DFT results

* Ba2SnS5 in P21/c: r²SCAN+rVV10 theoretical least direct gap 2.33 eV, theoretical band gap with spin-orbit coupling 2.28 eV; vs experimental value: Ba2SnS5 (orthorhombic): band gap = 2.38 eV
* LiAgZnF₄ in Imma: HSE06 theoretical least direct gap 3.87 eV, theoretical band gap with spin-orbit coupling 3.72 eV
* C16H16FNO3 in P21: HSE06 theoretical least direct gap 3.46 eV, theoretical band gap with spin-orbit coupling 3.44 eV
* CsCaCuBr4 in P21/m: HSE06 theoretical least direct gap 4.22 eV, theoretical band gap with spin-orbit coupling 4.11 eV
* Fr₂AgAmI₆ in Fm-3m: HSE06 theoretical least direct gap 1.20 eV
* Mg₂Al₄Si₅O₁₈ in P1: HSE06 theoretical least direct gap 6.27 eV, theoretical band gap with spin-orbit coupling 6.27 eV
* BaCuP in I4₁md: HSE06 theoretical least direct gap 0.91 eV, theoretical band gap with spin-orbit coupling 0.89 eV
* KIrS2 in R-3m: r2SCAN theoretical least direct gap 1.66 eV, theoretical band gap with spin-orbit coupling 1.53 eV
* MnSnO4 in I41md: HSE06 theoretical least direct gap 2.57 eV, theoretical band gap with spin-orbit coupling 2.40 eV
* Cs2AgPdCl5 in P4/mmm: HSE06 theoretical least direct gap 2.18 eV, theoretical band gap with spin-orbit coupling 1.49 eV
* Ba₃PN in P6₃/mmc: HSE06 theoretical least direct gap 1.49 eV, theoretical band gap with spin-orbit coupling 1.48 eV
* SrCaNF in R3m: HSE06 theoretical least direct gap 2.89 eV, theoretical band gap with spin-orbit coupling 2.85 eV
* C₁₃H₁₃NO₂S in P-1: r²SCAN+rVV10 theoretical least direct gap 2.86 eV
* RbNpO2(CO3) in Pmn21: HSE06 theoretical least direct gap 3.97 eV
* C₁₂H₂₂Cl₂MgN₁₀O₆ in P-1: HSE06 theoretical least direct gap 4.04 eV, theoretical band gap with spin-orbit coupling 3.95 eV
* InCrSn₂Cl₈ in P-1: HSE06 theoretical least direct gap 2.74 eV, theoretical band gap with spin-orbit coupling 2.67 eV
* Ag2InBS4 in I-4: GW (G0W0@r²SCAN) theoretical least direct gap 2.40 eV, quasiparticle weight at valence top 0.77, quasiparticle weight at conduction bottom 0.80, theoretical band gap with spin-orbit coupling 2.17 eV, theoretical least direct gap with spin-orbit coupling 2.39 eV
* RbNa₂MnS₄ in I-42m: r²SCAN+rVV10 theoretical least direct gap 1.26 eV
* LaPtCl in R-3m: r²SCAN+rVV10 theoretical least direct gap 1.54 eV, theoretical band gap with spin-orbit coupling 1.27 eV
* Na₂H₄TeO₆ in C2/c: HSE06 theoretical least direct gap 4.93 eV, theoretical band gap with spin-orbit coupling 4.93 eV, theoretical least direct gap with spin-orbit coupling 4.94 eV
* Sr₂YCu₂AlO₇ in Ima2: HSE06 theoretical least direct gap 3.47 eV
* Cs₂Se₂ in Pbam: HSE06 theoretical least direct gap 2.35 eV, theoretical band gap with spin-orbit coupling 2.24 eV
* Sr₂BiAlO₆ in Fm-3m: HSE06 theoretical least direct gap 1.89 eV, theoretical band gap with spin-orbit coupling 1.93 eV, theoretical least direct gap with spin-orbit coupling 1.93 eV
* CaSiP₂ in P4₁2₁2: HSE06 theoretical least direct gap 1.72 eV, theoretical band gap with spin-orbit coupling 1.72 eV